interface of In$_x$Ga$_{1-x}$P (x = 0.125) with Al$_x$Ga$_{1-x}$P (x = 0.125), (001) orientation, at the in-plane lattice constant of GaP by HSE06+SOC -> barrier height for electrons going from the first layer to the second layer -0.0212 eV, barrier height for holes going from the first layer to the second layer 0.145 eV, computed energy gap of the first layer 2.11 eV, computed energy gap of the second layer 2.23 eV
interface of AlAs$_{1-x}$P$_x$ (x = 0.125) with GaAs, (110) orientation, at the in-plane lattice constant of GaAs by HSE06+SOC -> barrier height for electrons going from the first layer to the second layer -0.0511 eV, barrier height for holes going from the first layer to the second layer -0.631 eV, computed energy gap of the first layer 1.99 eV, computed energy gap of the second layer 1.30 eV
interface of InAs$_{1-x}$P$_x$ (x = 0.5) with In$_{0.4375}$Al$_{0.0625}$Ga$_{0.5}$As, (001) orientation, at the in-plane lattice constant of InP by HSE06+SOC -> barrier height for electrons going from the first layer to the second layer 0.0304 eV, barrier height for holes going from the first layer to the second layer -0.114 eV, computed energy gap of the first layer 0.834 eV, computed energy gap of the second layer 0.751 eV
interface of In$_x$Al$_{1-x}$P (x = 0.25) with GaAs$_{1-x}$Sb$_x$ (x = 0.0625), (001) orientation, at the in-plane lattice constant of GaAs by HSE06+SOC -> barrier height for electrons going from the first layer to the second layer 0.0277 eV, barrier height for holes going from the first layer to the second layer -0.943 eV, computed energy gap of the first layer 2.05 eV, computed energy gap of the second layer 1.13 eV
interface of In$_{0.25}$Al$_{0.6875}$Ga$_{0.0625}$As with ZnSe$_{1-x}$Te$_x$ (x = 0.25), (110) orientation, at the in-plane lattice constant of ZnSe$_{0.75}$Te$_{0.25}$ by HSE06+SOC (remark: this method failed a lab check: barrier for electrons) -> barrier height for electrons going from the first layer to the second layer -0.260 eV
In0.375Ga0.625As0.6875Sb0.3125/Al0.6875Ga0.3125Sb on InAs(001) by HSE06+SOC -> barrier height for electrons going from the first layer to the second layer 1.10 eV, barrier height for holes going from the first layer to the second layer 0.0137 eV, computed energy gap of the first layer 0.188 eV, computed energy gap of the second layer 1.30 eV
interface of Hg$_x$Mg$_{1-x}$Te (x = 0.3125) with CdTe, (001) orientation, at the in-plane lattice constant of CdTe by HSE06+SOC -> barrier height for electrons going from the first layer to the second layer -0.0834 eV, barrier height for holes going from the first layer to the second layer -0.219 eV, computed energy gap of the first layer 1.57 eV, computed energy gap of the second layer 1.27 eV
interface of Al$_{0.25}$Ga$_{0.75}$As$_{0.375}$P$_{0.625}$ with GaAs, (001) orientation, at the in-plane lattice constant of GaAs by HSE06+SOC -> barrier height for electrons going from the first layer to the second layer -0.159 eV, barrier height for holes going from the first layer to the second layer -0.313 eV, computed energy gap of the first layer 1.78 eV, computed energy gap of the second layer 1.30 eV
interface of In$_{0.5625}$Ga$_{0.4375}$As$_{0.8125}$Sb$_{0.1875}$ with In$_{0.5}$Al$_{0.5}$As$_{0.9375}$Sb$_{0.0625}$, (110) orientation, at the in-plane lattice constant of InAs$_{0.1875}$P$_{0.8125}$ by HSE06+SOC -> barrier height for electrons going from the first layer to the second layer 0.421 eV, barrier height for holes going from the first layer to the second layer 0.405 eV, computed energy gap of the first layer 0.383 eV, computed energy gap of the second layer 1.21 eV
interface of In$_x$Al$_{1-x}$Sb (x = 0.1875) with Al$_x$Ga$_{1-x}$Sb (x = 0.875), (001) orientation, at the in-plane lattice constant of InAs$_{0.6875}$Sb$_{0.3125}$ by HSE06+SOC -> barrier height for electrons going from the first layer to the second layer -0.141 eV, barrier height for holes going from the first layer to the second layer 0.00176 eV, computed energy gap of the first layer 1.49 eV, computed energy gap of the second layer 1.35 eV
interface of In$_x$Ga$_{1-x}$N (x = 0.0625) with In$_{0.25}$Al$_{0.1875}$Ga$_{0.5625}$N, (10$\bar{1}$0) orientation, at the in-plane lattice constant of GaN by HSE06+SOC -> barrier height for electrons going from the first layer to the second layer -0.252 eV, computed energy gap of the first layer 2.99 eV
interface of AlAs$_{1-x}$Sb$_x$ (x = 0.3125) with In$_{0.25}$Al$_{0.5625}$Ga$_{0.1875}$As, (001) orientation, at the in-plane lattice constant of InP by HSE06+SOC -> barrier height for electrons going from the first layer to the second layer -0.152 eV, barrier height for holes going from the first layer to the second layer 0.115 eV, computed energy gap of the first layer 1.52 eV, computed energy gap of the second layer 1.49 eV
interface of BaZrO$_3$ with LaInO$_3$, (001) orientation, at the in-plane lattice constant of BaZrO$_3$ by a dielectric-dependent hybrid+SOC (remark: this method failed a lab check: barrier for electrons) -> barrier height for electrons going from the first layer to the second layer -0.236 eV
interface of Hg$_x$Zn$_{1-x}$Te (x = 0.25) with CdSe, (001) orientation, at the in-plane lattice constant of GaSb by HSE06+SOC -> barrier height for electrons going from the first layer to the second layer -0.826 eV, barrier height for holes going from the first layer to the second layer 0.935 eV, computed energy gap of the first layer 1.28 eV, computed energy gap of the second layer 1.39 eV
Al0.5Ga0.5As/In0.6875Al0.0625Ga0.25As0.375P0.625 on GaAs(001) by HSE06+SOC -> barrier height for electrons going from the first layer to the second layer -0.521 eV, barrier height for holes going from the first layer to the second layer -0.129 eV, computed energy gap of the first layer 1.96 eV, computed energy gap of the second layer 1.31 eV
interface of In$_x$Ga$_{1-x}$Sb (x = 0.5) with In$_x$Al$_{1-x}$Sb (x = 0.5), (110) orientation, at the in-plane lattice constant of In$_{0.375}$Al$_{0.625}$Sb by HSE06+SOC -> barrier height for electrons going from the first layer to the second layer 0.579 eV, barrier height for holes going from the first layer to the second layer 0.201 eV, computed energy gap of the first layer 0.256 eV, computed energy gap of the second layer 1.04 eV
interface of β-Ga$_2$O$_3$ with β-Al$_{1.25}$In$_{0.5}$Ga$_{0.25}$O$_3$, ($\bar{2}$01) orientation, at the in-plane lattice constant of β-Ga$_2$O$_3$ by a dielectric-dependent hybrid+SOC -> barrier height for electrons going from the first layer to the second layer 0.624 eV, computed energy gap of the first layer 5.05 eV, computed energy gap of the second layer 5.59 eV
interface of PbZr$_x$Ti$_{1-x}$O$_3$ (x = 0.25) with SrHf$_x$Ti$_{1-x}$O$_3$ (x = 0.75), (001) orientation, at the in-plane lattice constant of SrHf$_{0.75}$Ti$_{0.25}$O$_3$ by a dielectric-dependent hybrid+SOC (remark: this method failed a lab check: barrier for electrons) -> barrier height for electrons going from the first layer to the second layer 1.14 eV
interface of GaSb with Al$_{0.0625}$Ga$_{0.9375}$P$_{0.125}$Sb$_{0.875}$, (001) orientation, at the in-plane lattice constant of GaSb by HSE06+SOC -> barrier height for electrons going from the first layer to the second layer -0.0637 eV, barrier height for holes going from the first layer to the second layer 0.0389 eV, computed energy gap of the first layer 0.589 eV, computed energy gap of the second layer 0.564 eV
interface of AlAs$_{1-x}$Sb$_x$ (x = 0.75) with In$_x$Al$_{1-x}$P (x = 0.875), (110) orientation, at the in-plane lattice constant of AlAs$_{0.25}$Sb$_{0.75}$ by HSE06+SOC -> barrier height for electrons going from the first layer to the second layer -0.872 eV, barrier height for holes going from the first layer to the second layer 0.459 eV, computed energy gap of the first layer 1.48 eV, computed energy gap of the second layer 1.06 eV
interface of In$_x$Ga$_{1-x}$P (x = 0.125) with Al$_{0.1875}$Ga$_{0.8125}$As$_{0.625}$P$_{0.375}$, (110) orientation, at the in-plane lattice constant of GaP by HSE06+SOC -> barrier height for electrons going from the first layer to the second layer -0.179 eV, barrier height for holes going from the first layer to the second layer -0.320 eV, computed energy gap of the first layer 2.03 eV, computed energy gap of the second layer 1.53 eV
interface of GaP with GaAs$_{1-x}$P$_x$ (x = 0.875), (001) orientation, at the in-plane lattice constant of GaAs$_{0.125}$P$_{0.875}$ by HSE06+SOC -> barrier height for electrons going from the first layer to the second layer 0.0677 eV, barrier height for holes going from the first layer to the second layer -0.0709 eV, computed energy gap of the first layer 2.15 eV, computed energy gap of the second layer 2.15 eV
interface of Zn$_x$Mg$_{1-x}$Se (x = 0.8125) with Ge, (110) orientation, at the in-plane lattice constant of Ge by HSE06+SOC (remark: this method failed a lab check: barrier for electrons) -> barrier height for electrons going from the first layer to the second layer -0.0936 eV
GaAs/MgS0.875Te0.125 on MgS(110) by HSE06+SOC (remark: this method failed a lab check: barrier for electrons) -> barrier height for electrons going from the first layer to the second layer 0.477 eV